At the r²SCAN level, F3Fr [#19] shows a nearest neighbours (F–F) of 1.71 Å and a nearest neighbours (Fr–F) of 3.05 Å. At the r²SCAN level, FeRu3V [#2] shows a nearest neighbours (V–Ru) of 2.55 Å, a nearest neighbours (Fe–Fe) of 2.56 Å and a nearest neighbours (Fe–Ru) of 2.57 Å. According to r²SCAN+U, Ba2La2Cu2Ti2O11 [P4/mmm] has a nearest neighbours (Ti–O) of 1.84 Å, a nearest neighbours (Cu–O) of 1.98 Å, a nearest neighbours (La–O) of 2.52 Å and a nearest neighbours (Ba–O) of 2.81 Å. At the r²SCAN+rVV10 level, Br3ClPbRb2 [#71] shows a nearest neighbours (Pb–Cl) of 2.79 Å, a nearest neighbours (Pb–Br) of 2.90 Å and a nearest neighbours (Rb–Br) of 3.32 Å.